Calculated properties

When NaAlMo2O8 (sodium aluminum molybdate) (C2/c) is calculated with r2SCAN, the electron effective mass is 4.30 m_e.

When Rb2ZrAs2S6 (P-3) is calculated with r2SCAN+rVV10, the density of states effective mass for electrons is 6.3 m_e, the electron effective density of states (Nc) at 300 K is 4e+20 per cm³, the energy separation to the next conduction band is 0.53 eV, the hole mass is 1.7 m_e, the hole density-of-states effective mass is 5.5 m_e and the effective DOS N_v (T = 300 K) is 3.2e+20 per cm³.

When LaCu3Si2 (C2/m) is calculated with r2SCAN, the occupation n_3p per Si atom is 3.3 and the normalized first moment of the occupied Si 3p projected density of states about E_F is -3.18 eV.

When RhAuZn6 (Fmmm) is calculated with r2SCAN, the ρλ along the worst axis is 14.0 ×10⁻¹⁶ Ω m².

When CsMnPO3F3 (P21) is calculated with r2SCAN+U, the linear pressure coefficient of E_g is -31.9 meV/GPa, the computed dE_g/d ln V is 1.01 eV, the computed change in the smallest direct energy gap per unit volumetric strain is 0.99 eV, the d(log moment)/d(log volume) is 0.05 and the bulk modulus is 31.7 GPa.

We ran r2SCAN on LaFe5P3 (Cmcm) and found that its ρλ along the worst axis is 45.5 ×10⁻¹⁶ Ω m² and its degree of spin polarization of the current is 39 %.

We ran r2SCAN on VGa (P4/mmm) and found that its D(E_F) is 0.50 per eV per atom.

We ran r2SCAN+rVV10 on Ba5InTe6 (C2/m) and found that its computed lowest direct bandgap is 0.28 eV and its computed E_gap with SO coupling is 0.20 eV.

We ran r2SCAN on Nb2CoRh5 (Amm2) and found that its niobium 4d density of states at the Fermi energy per eV per niobium atom is 0.38, its cobalt 3d density of states at the Fermi energy per eV per cobalt atom is 0.50 and its rhodium 4d density of states at the Fermi energy per eV per rhodium atom is 0.50.

We ran r2SCAN on Pd3Cu2Au2 (C2/m) and found that its average Pd Bader charge is -0.05 e, its average Cu Bader charge is 0.34 e and its average Au Bader charge is -0.27 e.

We ran r2SCAN+rVV10 shifted to the HSE06 gap on YBr2F (Immm) and found that its E_onset (direct absorption, α = 1/μm) is 5.20 eV, its computed energy difference ΔE (absorption onset minus band gap) is 0.45 eV, its E_onset (direct absorption, α = 10/μm) is 5.51 eV, its optical absorption coefficient for vertical transitions at a wavelength of 589 nm is 0.00 per μm and its theoretical maximum power conversion efficiency of a 0.5 μm thick solar cell from direct absorption is 0.0 %.

We ran HSE06 on MnCoIr6 (P4/mmm) and found that its computed energy band gap is 0.00 eV.